Computed values

CHOH on the mixed cobalt/silicon-terminated CoSi2 (110) surface was studied in optB88-vdW//rev-vdW-DF2 (remark: the same calculation in rev-vdW-DF2 missed its lab check), where its formation energy (against CH4(g), H2O(g) and H2(g)) equals 1.31 eV.
the aqueous cleavage of the Si-Cl bond of Si(OH)3-Cl by OH⁻ (3 further explicit waters, etchant at 1 mol/L, direct path with no adduct) was studied in ωB97M-V/C-PCM//B3LYP-D4 (remark: this method missed its lab check; the change with temperature is unreliable), where its log10 of the Eyring rate per bond in s⁻¹ (80 °C, 1 mol/L of etchant) equals 7.2.